First-principles data

The reaction O-W(NtBu)2(NMe2)* + H → O-W(NtBu)2* + HNMe2 (ligand's removal by a hydrogen atom; following O-H* + W(NtBu)2(NMe2)2 → O-W(NtBu)2(NMe2)* + HNMe2; the grafted W is bonded to one O of the surface) on SiO₂(101) (α-cristobalite, 4.9 single silanols/nm²) (slab area 1.63 nm² per cell) was studied in transition-state theory on HSE06-D3(BJ)//r2SCAN+rVV10 (remark: not checked against measurements; the products lie above the transition state; the surface has already gained unpaired spins), where its log10 of the rate constant of crossing the barrier in s⁻¹ (from the adsorbed state, 100 °C) equals 7.6, its log10 of the rate constant of crossing the barrier in s⁻¹ (from the adsorbed state, 200 °C) equals 8.7, its log10 of the rate constant of crossing the barrier in s⁻¹ (from the adsorbed state, 300 °C) equals 9.5 and its log10 of the rate constant of crossing the barrier in s⁻¹ (from the adsorbed state, 400 °C) equals 10.1.